Within DD-r²SCAN, a Re<sub>Mg</sub> center in MgO (net spin 1 μB at charge +4 and 2 μB at charge +3) (remark: an unsure charge correction; the carrier changes its orbital on the way; from an extrapolated curve; such barriers missed their lab check, and real ones can be far lower) is found to have a classical barrier to hole trapping by the defect in charge state +3, from configuration-coordinate curves of 0.01 eV.
A Pd<sub>Zr</sub> center in monoclinic ZrO<sub>2</sub> (net spin 1 μB at charge -3 and 0 μB at charge -4) was studied in r2SCAN (remark: it has rearranged away from the named sites; a lower electronic state was found; one vibration describes it poorly; the host also self-traps holes; such barriers missed their lab check, and real ones can be far lower), where its classical barrier to hole trapping by the defect in charge state -4, from configuration-coordinate curves equals 2.31 eV and its Marcus barrier height for hole trapping at the defect with charge -4 equals 0.72 eV.
Within HSE06, the As<sub>Ga</sub>–H<sub>i</sub> complex in GaAs (net spin 0 μB at charge +1 and 1 μB at charge 0, in a metastable form at charge +1) (remark: one charge is never the lowest (negative U); such barriers missed their lab check, and real ones can be far lower) is found to have a classical electron-capture energy barrier from the crossing of the configuration-coordinate curves, initial charge +1 of 0.58 eV, a Marcus barrier height for electron trapping at the defect with charge +1 of 0.64 eV, a classical barrier to hole trapping by the defect in charge state 0, from configuration-coordinate curves of 0.73 eV and a Marcus barrier height for hole trapping at the defect with charge 0 of 0.54 eV.
Within r2SCAN, Zr on Si's site next to a vacancy of O in alpha-quartz SiO2 [P3221] (net spin 0 μB at charge 0 and 1 μB at charge -1) (remark: such barriers missed their lab check, and real ones can be far lower) is found to have a classical electron-capture energy barrier from the crossing of the configuration-coordinate curves, initial charge 0 of 0.02 eV and a Marcus barrier height for electron trapping at the defect with charge 0 of 0.02 eV.
Within HSE06, the O<sub>N</sub>–V<sub>N</sub> complex in beta-Si<sub>3</sub>N<sub>4</sub> (on the N site with 3 Si neighbours at a mean 1.73 Å and the N site with 3 Si neighbours at a mean 1.74 Å, net spin 0 μB at charge 0 and 1 μB at charge -1, in a metastable form at charge -1) (remark: from an extrapolated curve; such barriers missed their lab check, and real ones can be far lower) is found to have a classical electron-capture energy barrier from the crossing of the configuration-coordinate curves, initial charge 0 of 0.05 eV.
A V<sub>Ti</sub> center in anatase TiO<sub>2</sub> [I4<sub>1</sub>/amd] (net spin 0 μB at charge -2 and 1 μB at charge -3, in a metastable form at charge -2) was studied in HSE06 (remark: one charge is never the lowest (negative U); a lower electronic state was found; one vibration describes it poorly; the host also self-traps holes; such barriers missed their lab check, and real ones can be far lower), where its classical barrier to hole trapping by the defect in charge state -3, from configuration-coordinate curves equals 0.61 eV.
Within r2SCAN, the V<sub>In</sub>–F<sub>i</sub> complex in bixbyite In<sub>2</sub>O<sub>3</sub> [Ia-3] (on the In site with 6 O neighbours at a mean 2.19 Å, net spin 2 μB at charge 0 and 1 μB at charge -1) (remark: the same atoms are lower as another defect; one charge is never the lowest (negative U); such barriers missed their lab check, and real ones can be far lower) is found to have a classical electron-capture energy barrier from the crossing of the configuration-coordinate curves, initial charge 0 of 0.18 eV.
Within r2SCAN, the N<sub>O</sub>–N<sub>O</sub> complex in monoclinic HfO<sub>2</sub> [P2<sub>1</sub>/c] (on the O site with 3 Hf neighbours at a mean 2.08 Å and the O site with 3 Hf neighbours at a mean 2.08 Å, net spin 2 μB at charge +2 and 1 μB at charge +1) (remark: the spin is unsure; the host also self-traps holes; such barriers missed their lab check, and real ones can be far lower) is found to have a classical barrier to hole trapping by the defect in charge state +1, from configuration-coordinate curves of 0.09 eV and a Marcus barrier height for hole trapping at the defect with charge +1 of 0.08 eV.
The As<sub>N</sub>–F<sub>N</sub> complex in GaN (net spin 1 μB at charge +1 and 0 μB at charge 0) was studied in HISS (remark: one charge is never the lowest (negative U); such barriers missed their lab check, and real ones can be far lower), where its classical electron-capture energy barrier from the crossing of the configuration-coordinate curves, initial charge +1 equals 0.06 eV, its Marcus barrier height for electron trapping at the defect with charge +1 equals 0.06 eV and its Marcus barrier height for hole trapping at the defect with charge 0 equals 0.33 eV.
Within DD-r²SCAN, a vacancy of Ge in rutile GeO2 [P42/mnm] (net spin 2 μB at charge -2 and 1 μB at charge -3) (remark: the carrier changes its orbital on the way; from an extrapolated curve; such barriers missed their lab check, and real ones can be far lower) is found to have a classical electron-capture energy barrier from the crossing of the configuration-coordinate curves, initial charge -2 of 0.11 eV and a classical barrier to hole trapping by the defect in charge state -3, from configuration-coordinate curves of 0.23 eV.
The Al<sub>Si</sub>–In<sub>Si</sub> complex in Si (net spin 0 μB at charge 0 and 1 μB at charge -1) was studied in HISS (remark: from an extrapolated curve; such barriers missed their lab check, and real ones can be far lower), where its classical electron-capture energy barrier from the crossing of the configuration-coordinate curves, initial charge 0 equals 0.07 eV and its classical barrier to hole trapping by the defect in charge state -1, from configuration-coordinate curves equals 1.20 eV.
A Zn<sub>Sn</sub> center in rutile SnO<sub>2</sub> [P4<sub>2</sub>/mnm] (net spin 2 μB at charge 0 and 1 μB at charge -1) was studied in r2SCAN (remark: the same atoms are lower as another defect; from an extrapolated curve; such barriers missed their lab check, and real ones can be far lower), where its classical electron-capture energy barrier from the crossing of the configuration-coordinate curves, initial charge 0 equals 1.01 eV, its Marcus barrier height for electron trapping at the defect with charge 0 equals 1.17 eV, its classical barrier to hole trapping by the defect in charge state -1, from configuration-coordinate curves equals 0.02 eV and its Marcus barrier height for hole trapping at the defect with charge -1 equals 0.02 eV.
Within HSE06, an O<sub>i</sub> center in ZnO (net spin 1 μB at charge +1 and 0 μB at charge 0) (remark: such barriers missed their lab check, and real ones can be far lower) is found to have a classical electron-capture energy barrier from the crossing of the configuration-coordinate curves, initial charge +1 of 0.05 eV.
Within HSE06, a V<sub>As</sub> center in AlAs (net spin 1 μB at charge 0 and 0 μB at charge -1) (remark: one charge is never the lowest (negative U); from an extrapolated curve; such barriers missed their lab check, and real ones can be far lower) is found to have a classical barrier to hole trapping by the defect in charge state -1, from configuration-coordinate curves of 0.81 eV.
Within HSE06, a N<sub>O</sub> center in ordered Hf<sub>0.5</sub>Zr<sub>0.5</sub>O<sub>2</sub> [Pc] (on the O site with 2 Hf + 2 Zr neighbours at a mean 2.19 Å, net spin 0 μB at charge +7 and 1 μB at charge +6, in a metastable form at charge +6) (remark: it has rearranged away from the named sites; one charge is never the lowest (negative U); an unsure charge correction; a lower structure may be missing; from an extrapolated curve; such barriers missed their lab check, and real ones can be far lower) is found to have a classical electron-capture energy barrier from the crossing of the configuration-coordinate curves, initial charge +7 of 0.20 eV and a Marcus barrier height for electron trapping at the defect with charge +7 of 0.13 eV.
The Ca<sub>Al</sub>–V<sub>N</sub> complex in AlN (net spin 0 μB at charge 0 and 1 μB at charge -1) was studied in DD-r²SCAN (remark: from an extrapolated curve; such barriers missed their lab check, and real ones can be far lower), where its classical electron-capture energy barrier from the crossing of the configuration-coordinate curves, initial charge 0 equals 0.14 eV.